According to HSE06 hybrid DFT, a H_O center in IrSr4O6 (R-3c, #167) (1 in every 24 substituted) has a calculated width of the largest electronic gap close to EF of 1.724 eV, a calculated HOMO-LUMO gap of 1.337 eV, a total magnetic moment per cell of 3 Bohr magnetons and a maximum atom-resolved spin moment of 0.579 Bohr magnetons.
According to r2SCAN+D3(BJ)-ATM, a V_F^0 center (site 3 of 3) in InZnF5 (C2/c, #15) (28-atom host supercell, chemical potentials taken from the elemental phases) (remark: doubtful: it includes the strain energy of another functional's geometry) has a formation enthalpy of 4.90 eV.
According to optPBE-vdW, the (10-11) Bi2Zn2Ba surface (P-3m1, #164) (7.2 Å thick film) (remark: doubtful: it includes the strain energy of another functional's geometry) has a specific surface energy of 0.31 J/m^2.
At the DFT (PBEsol) level, the (100) Na2KP surface (Pmmn, #59) (19.6 Å thick film) shows a VBM depth below vacuum of 3.21 eV.